According to TM, NiAl2 [Immm, #71] has a density of states within about 0.2 eV of the Fermi level of 0.275 states/eV per atom and a mean Fermi velocity of 7.347 10⁵ m/s.
According to r²SCAN+SOC, the (11-20) surface of YGa3Al2 [P-3m1] (11.3 Å film) has a density of states within about 0.2 eV of the Fermi level of 0.485 states/eV per atom.
At the TM level, the (010) surface of RuPtO4 [P21/c] (4.5 Å film) shows a density of states within about 0.2 eV of the Fermi level of 0.757 states/eV per atom.
At the DFT-r2SCAN level, the (110) surface of Ba3Ga4Si2 [C2/m] (12.1 Å film) shows a density of states within about 0.2 eV of the Fermi level of 0.478 states/eV per atom.
At the DFT-r2SCAN level, Nb2Mo3 [R-3m, #166] shows a density of states within about 0.2 eV of the Fermi level of 0.533 states/eV per atom.
At the DFT-PBEsol level, the (100) surface plane of TlFeS2 [C2/m, #12] (10.1 Å film) (remark: not the ground state; doubtful) shows a density of states within about 0.2 eV of the Fermi level of 0.710 states/eV per atom.
At the r²SCAN+rVV10 level, the (100) surface plane of V5Ir [Cmmm, #65] (6.4 Å film) shows a density of states within about 0.2 eV of the Fermi level of 0.965 states/eV per atom.
At the DFT-PBEsol level, Ni3AgAl4 [P4/mmm] shows a density of states within about 0.2 eV of the Fermi level of 0.328 states/eV per atom, a shear modulus (Hill average) of 64.79 GPa, a Young's modulus (Hill average) of 169.9 GPa, an elastic constant C11 of 212.8 GPa, an elastic constant C12 of 125.9 GPa and an elastic constant C13 of 124.4 GPa.
According to DFT (LDA), TiCo [Pnma] has a density of states within about 0.2 eV of the Fermi level of 0.874 states/eV per atom.
At the DFT-PBEsol level, the (11-20) surface of Ti2RhC [R-3m] (8.9 Å film) shows a density of states within about 0.2 eV of the Fermi level of 0.772 states/eV per atom.
According to r²SCAN+SOC, the (001) surface plane of TiBi4 [C2/c, #15] (9.0 Å film) has a density of states within about 0.2 eV of the Fermi level of 0.621 states/eV per atom.
According to DFT-HSE06, Ag3Zn3Al2 [C2/m, #12] has a density of states within about 0.2 eV of the Fermi level of 0.205 states/eV per atom.
At the DFT-r2SCAN level, the (001) surface plane of YFeAl4 [Pmma, #51] (13.3 Å film) shows a density of states within about 0.2 eV of the Fermi level of 0.545 states/eV per atom.
According to r²SCAN+rVV10, the (110) surface plane of Rh4CoAl5 [P4/mmm, #123] (8.3 Å film) has a density of states within about 0.2 eV of the Fermi level of 0.381 states/eV per atom, a spin polarisation near the Fermi level of -21.45 % and a largest spin moment on one atom of 1.142 μB.
According to r²SCAN+D3(BJ)-ATM, the (100) surface of Sr2Pt2In [C2/c] (5.0 Å film) (remark: doubtful) has a density of states within about 0.2 eV of the Fermi level of 0.565 states/eV per atom.
According to DFT-PBEsol, the (0001) surface of SrCaSn6 [R-3m] (10.9 Å film) has a density of states within about 0.2 eV of the Fermi level of 0.466 states/eV per atom.
At the DFT-r2SCAN level, the (110) surface plane of FeCo2Ga [Fm-3m, #225] (6.0 Å film) shows a density of states within about 0.2 eV of the Fermi level of 0.527 states/eV per atom, a spin polarisation near the Fermi level of -27.94 % and a largest spin moment on one atom of 3.104 μB.
According to DFT-PBEsol, a (001)-cut slab of TaPt2 (about 10 Å thick) has a density of states within about 0.2 eV of the Fermi level of 0.579 states/eV per atom.
According to DFT (LDA), the (100) surface plane of YSc2Sb3 [I4/mmm, #139] (8.4 Å film) has a density of states within about 0.2 eV of the Fermi level of 0.267 states/eV per atom.
At the DFT-PBEsol level, a (001) film of RuGaO4 (about 8 Å thick ({101} on the underlying tetragonal axes), with S for the outermost O) shows a density of states within about 0.2 eV of the Fermi level of 0.415 states/eV per atom.
At the optPBE-vdW level, Ca2BiS [R-3m] shows a density of states within about 0.2 eV of the Fermi level of 0.341 states/eV per atom and a mean Fermi velocity of 5.818 10⁵ m/s.
At the DFT-r2SCAN level, the (11-20) surface of Hf2WTiC4 [R3m] (4.7 Å film) shows a density of states within about 0.2 eV of the Fermi level of 0.422 states/eV per atom.
According to HSE12s, the (001) surface plane of RuAl8 [I4/mmm, #139] (7.8 Å film) (remark: doubtful) has a density of states within about 0.2 eV of the Fermi level of 0.278 states/eV per atom.
According to DFT-HSE06, beta-Ta2N has a density of states within about 0.2 eV of the Fermi level of 0.246 states/eV per atom.
At the DFT (LDA) level, the (010) surface plane of TiCoAs [Pnma, #62] (7.3 Å film) shows a density of states within about 0.2 eV of the Fermi level of 0.863 states/eV per atom.
At the DFT-r2SCAN level, a (10-10)-cut slab of Fe2Ge (about 11 Å thick, with Co for the outermost Fe) shows a density of states within about 0.2 eV of the Fermi level of 0.603 states/eV per atom, a spin polarisation near the Fermi level of -48.07 % and a largest spin moment on one atom of 2.808 μB.
According to DFT-PBEsol, the (110) surface of PdAuSn [I4mm] (12.5 Å film) has a density of states within about 0.2 eV of the Fermi level of 0.305 states/eV per atom.
According to vdW-DF-cx, a (0001)-cut slab of La2Pt6Zn (about 12 Å thick (on the ordered crystal's own axes)) has a density of states within about 0.2 eV of the Fermi level of 0.254 states/eV per atom.
According to MS-B86bl, the (11-20) surface plane of BaLa3 [R-3m, #166] (11.2 Å film) has a density of states within about 0.2 eV of the Fermi level of 1.734 states/eV per atom.
According to DFT-PBEsol, the (11-20) surface plane of Ag2AuIn [P3m1, #156] (9.0 Å film) (remark: doubtful) has a density of states within about 0.2 eV of the Fermi level of 0.313 states/eV per atom.
According to DFT-PBEsol, CoNiCu [P4/nmm, #129] has a density of states within about 0.2 eV of the Fermi level of 0.884 states/eV per atom, a spin polarisation near the Fermi level of -62.17 %, a shear modulus (Hill average) of 89.70 GPa, a Young's modulus (Hill average) of 235.6 GPa, an elastic constant C11 of 365.2 GPa and an elastic constant C12 of 88.97 GPa.
At the DFT-PBEsol level, the (001) surface plane of YIrO4 [P21/c, #14] (10.8 Å film) shows a density of states within about 0.2 eV of the Fermi level of 0.574 states/eV per atom.